hybrid DFT (HSE06) predicts that tetragonal Ga2AgAsS2 [I-4m2] (pressurized to 1 GPa) (remark: without LO-TO splitting) has an ω_max(Γ) of 352 cm⁻¹.
EAM (force field) predicts that tetragonal AgAuTi4 [P4/mmm] (remark: doubtful: it relaxed to a cell whose proportions differ from the given one's by over 8%; without LO-TO splitting) has an ω_max(Γ) of 249 cm⁻¹.